Simulation summary

compound	space group	case	theory	remark	result
CH₃O(ads) on Mo₃Si(110) with Si termination	-	-	rev-vdW-DF2	this method missed its lab check	formation energy E_f with respect to gaseous CH₄, H₂O and H₂ 0.21 eV
pristine (100) surface of TiN	-	reaction [C2F3O2]* + MoO2Cl2 → Cl* + [C2F3O2]MoO2Cl* at a full inhibitor layer of CF3COOH (bound by CF3COOH → C2O2F3* + ½ H2; 5.6 per nm²), surface cell area 1.78 nm², p = 10 Pa	transition-state theory on r²SCAN+rVV10	not checked against measurements; from a constrained structure, not a true saddle; the final products' energy is unknown; with estimated vibrations	log₁₀ of the net reaction rate per surface site (s⁻¹) at 250 °C, side reactions ignored -30.9; log₁₀ of the net reaction rate per surface site (s⁻¹) at 400 °C, side reactions ignored -24.5; log₁₀ of the net reaction rate per surface site (s⁻¹) at 550 °C, side reactions ignored -20.4
a free-standing (100) film of 6 cation layers cut from θ (C2/m) Al2O3	-	indexed on a 11.8 × 2.9 × 5.6 Å cell, 2×1 cell, with 5 H2O taken up on each face per 33 Å² cell	LDA on r²SCAN+rVV10 geometries	not checked against measurements; some molecules are loosely bound and turn easily; sensitive to the arrangement of H	vacuum-level difference ΔE_vac between the two sides (absolute value) 0.03 eV
gas-phase dissociation TaCl3(OiPr) → TaCl2(OiPr) + Cl	-	-	PBE0-D3(BJ)//ωB97X-D3(BJ)	not checked against measurements	ΔE_diss(0 K) 4.37 eV
Sc5Ge3	P63/mcm	r2SCAN structure	HSE06 + Boltzmann transport with a constant mean free path	not checked against measurements	Δρ⊥/ρ0 (orbital, averaged over three axes, Bλ = 100 T·nm) 1.8 %; Δρ⊥/ρ0 (orbital, averaged over three axes, Bλ = 1000 T·nm) 47 %; longitudinal orbital magnetoresistance Δρ/ρ at Bℓ = 100 T nm, averaged over three axes 0.68 %; longitudinal orbital magnetoresistance Δρ/ρ at Bℓ = 1000 T nm, averaged over three axes 15 %
InP	-	I atom occupying a P lattice site	DD-RSH-CAM + a hydrogenic model with r²SCAN's band mass	-	charge-state transition level (+2/+1) referenced to the VBM 1.42 eV; charge-state transition level (+2/+1) under the CBM 0.03 eV; charge-state transition level (+1/0) referenced to the VBM 1.45 eV; charge-state transition level (+1/0) under the CBM 0.00 eV
single gas-phase pair of neutral Ar and Fe atoms	-	lowest state found, impact parameter b = 0, vs. Ecm	scalar-relativistic LDA	not checked against measurements	r_min at 1 eV 1.921 Å; r_min at 3 eV 1.686 Å; r_min at 10 eV 1.425 Å; r_min at 30 eV 1.179 Å; r_min at 100 eV 0.898 Å; r_min at 300 eV 0.691 Å
gas-phase ligand-exchange reaction SiCl₄ + AlI₃ → SiCl₃I + AlClI₂	-	-	ωB97X-D3(BJ)	-	Si-I bond length in the first product (bond formed by the reaction) 2.39 Å; MBO(Si–I) for the new bond in the first product 1.24; Hirshfeld charge of Si in the first product 0.29 e